DFT-HSE06 gives Ba2CuO2Cl in R-3m a calculated band gap of 3.89 eV.

DFT-HSE06 predicts that Na3LiZr2S6 in C2/m has a calculated band gap of 2.55 eV.

DFT-r2SCAN predicts that Y2MnPt3Si4 in P-4m2 has a calculated band gap of 0.00 eV.

DFT-HSE06 predicts that Pd2As2O7 in C2/c has a calculated band gap of 2.76 eV.

DFT-HSE06 gives CeU2O7 in C2/m a calculated band gap of 1.77 eV.

DFT-HSE06 gives Cs3KCdCl6 in R-3c a calculated band gap of 5.59 eV.

DFT-HSE06 gives ZnNpBr6 in P-31m a calculated band gap of 2.81 eV.

DFT-HSE06 predicts that CaLaPH2 in Cmcm has a calculated band gap of 1.06 eV.

DFT-HSE06 predicts that CoFe(PO4)F in Cc has a calculated band gap of 3.57 eV.

DFT-HSE06 gives Tl2F5 in C2/c a calculated band gap of 0.00 eV.

DFT-r2SCAN gives Ba2AuZn3 in Fmmm a calculated band gap of 0.00 eV.

r2SCAN+rVV10 predicts that La2YCuTe5 in Cmc21 has a calculated band gap of 0.33 eV.